Within PBEsol on HSE06 geometries, a Sn-on-Zr substitution in m-zirconium(IV) oxide (charge -1, spin 1/2, about C1 symmetry, nucleus: Zr with 7 O at 2.07 to 2.27 Å, 3.52 Å from the atom with the most spin) (remark: this charge is never the stable one) is found to have a C_Q(⁹¹Zr) of -20.8 MHz and a Voronoi spin population of the atom of 0.019 electrons.